Computed values

zinc-blende gallium monoarsenide, pair made of a Se dopant on an As site and the Ga vacancy, charge -1, spin 1/2, about Cs symmetry, nucleus: As with 3 Ga at 2.43 to 2.47 Å, with the most spin, mean of 2 alike
functional: r²SCAN on HSE06 geometries
remark: probably depends on the cell's size; the isotropic part lacks core polarization; in a test radical the isotropic part was over 25% off the all-electron value
A_iso(⁷⁵As): 347 MHz
⁷⁵As anisotropic HFCC (A∥ − A_iso)/2: 80.2 MHz